compound; symmetry; theory; volume per atom [Å³ per atom]
perovskite CdVO3; Pnma; GGA-PBEsol; 10.5